ZrSi2 in Cmcm / DFT (PBEsol) / isotropic modulus of rigidity: 103 GPa / orientation-averaged Young's modulus: 246 GPa / aggregate Poisson's ratio: 0.198 / elastic modulus C11: 252 GPa / elastic modulus C12: 83.5 GPa / elastic modulus C13: 98.0 GPa; vs experimental value: Young's modulus = 234.8 GPa (ceramic, 293 K, hot pressed, grain size 20-30 um), Poisson's ratio = 0.22
cubic CeO2 / HSE06+D3 / ε(0): 25.4; vs experimental value: static permittivity = 21
ThO2 in Fm-3m / MS2 / elastic modulus C33: 375 GPa / elastic modulus C44: 78.0 GPa / elastic modulus C66: 78.0 GPa; vs experimental value: C44 = 79.7 GPa (fluorite, single crystal)
CdS4Yb2 thiospinel / r2SCAN0 / enthalpy of formation: -1.97 eV atom⁻¹